DFT results

formula & space group & system & method & result \\
\hline
SrPt$_{3}$P & P4mm & - & PET-MAD-S 1.6 (machine-learned potential) & bulk modulus 135 GPa \\
HfThCl8 & I-4m2 & +1% biaxial strain in the (110) plane & PET-OMat-S (machine-learned potential) & energy relative to the unstrained cell 0.734 meV/atom; mean in-plane stress, positive in tension 0.439 GPa \\
HfSc$_{2}$Ru$_{3}$ & P4/mmm & - & MACE-MPA-0 (machine-learned potential) & shear modulus (Hill average) 72.99 GPa; Young's modulus (Hill average) 189.1 GPa; elastic constant C11 329.7 GPa; elastic constant C12 75.52 GPa; elastic constant C13 68.09 GPa; elastic constant C33 306.0 GPa \\
AgIrS$_{2}$ & R$\bar{3}$m & - & r2SCAN & volume 19.7 Å³ per atom \\
SrPbCu$_{2}$As$_{2}$ & P$\bar{3}$m1 & - & PBEsol & density of states within about 0.2 eV of the Fermi level 0.232 states/eV per atom \\
Ti$_{2}$Pt & I4/mmm & - & HSE06 & elastic constant C13 147.3 GPa; elastic constant C33 215.6 GPa; elastic constant C44 106.7 GPa; Poisson's ratio (Hill average) 0.310; longitudinal speed of sound in a polycrystal 5.282 km/s; transverse speed of sound in a polycrystal 2.770 km/s \\
Y$_{6}$Ge$_{3}$Se$_{2}$S & C2/m & - & PBEsol & lowest optical phonon at the zone centre (negative if imaginary) 96.73 cm⁻¹ \\
ZnCdAl2Br8 & P1 & - & LDA & formation energy -1.37 eV per atom \\